Calculated properties

| compound | space group | experiment | functional | remark | ΔH_f [eV atom⁻¹] |
|---|---|---|---|---|---|
| In3 Mg2 Rh1 | R-3m, rhombohedral | - | rev-vdW-DF2 | - | -0.10 |
| C1 Sn3 | R-3m, rhombohedral | - | PBEsol | - | 0.59 |
| Pb7 Se2 Te5 | C2/m, monoclinic | - | rVV10 | doubtful: it includes the strain energy of another functional's geometry | -0.43 |
| As1 Te1 | I4/mmm, tetragonal | - | rVV10 | - | 0.09 |
| Ag1 Ba1 Cd2 Ge1 | I4mm, tetragonal | - | vdW-DF-C09 | doubtful: it includes the strain energy of another functional's geometry | -0.38 |
| CaH2 (calcium dihydride) | P4_2/mnm, tetragonal | CaH2 (Pnma): formation enthalpy -186.2 kJ/mol (298 K) | RPA@r2SCAN | - | -0.54 |
| Cd3 K6 O1 | C2/m, monoclinic | - | rev-vdW-DF2 | doubtful: it includes the strain energy of another functional's geometry | -0.38 |
| Al2 La1 Si2 Y1 | P-3m1, trigonal | - | PET-OMAD-S (machine-learned potential) | - | -0.59 |
| Bi1 In5 S2 Se2 Te5 | Cm, monoclinic | - | r2SCAN+D3(BJ) | - | -0.49 |
| S1 Se3 Sr4 | P4/mmm, tetragonal | - | MS-PBEl | - | -2.15 |
| Ca1 Ga1 In1 S2 Te2 | P1, triclinic | - | PBEsol | - | -0.81 |
| Ta3 Tl1 | P4/mmm, tetragonal | - | PET-OMAD-S (machine-learned potential) | - | 0.16 |
| BaGeF6 (barium fluorogermanate) | R-3, rhombohedral | - | HSE06 | - | -3.21 |
| half-Heusler YPdSb | F-43m | - | RPA@r2SCAN | - | -1.26 |
| Li3CaRu2Ga6 | R3m | - | r²SCAN | - | -0.36 |
| Al1 Cu1 Se1 Te1 | I2_12_12_1, orthorhombic | - | r2SCAN+D4 | - | -0.55 |